Simulation summary

At the PBEsol level, stannite-type CZGeSe shows a calculated E_g of 0.00 eV. Experimentally, Cu2ZnGeSe4 (phase not stated) has a band gap of 1.63 eV (direct).
At the HSE06 level, ordered AlP0.5Sb0.5 (space group No. 40) shows a calculated E_g of 1.40 eV.
According to HSE06, Al8CN4S2Si (space group No. 38) has a calculated E_g of 0.00 eV.
At the PBEsol+DMFT level, Mg3MnO4 (space group No. 65) shows a calculated E_g of 4.46 eV.
According to HSE06+D3(BJ), AgAuCl4 (space group C2/m) has a calculated E_g of 1.70 eV.
According to GW (G₀W₀@r²SCAN), a sheet of Ge2SeTe (+1.5% biaxial strain in its plane) has a calculated E_g of 1.21 eV.
According to vdW-DF-cx, CoFeNi (space group No. 62) has a calculated E_g of 0.00 eV.
At the DD-RSH-CAM level, H8Sn (space group No. 119) (at p = 1 GPa) shows a calculated E_g of 8.60 eV.